We ran r2SCAN with HSE06 band edges on Sn on Zr's site in ZrO2 (space group Pca21) (with the pure elements as reservoirs) (remark: not checked against measurements) and found that its defect formation energy E^f for a mid-gap Fermi level is 6.11 eV and its thermodynamically stable charge state at EF = E_VBM + Eg/2 is 0.00 e.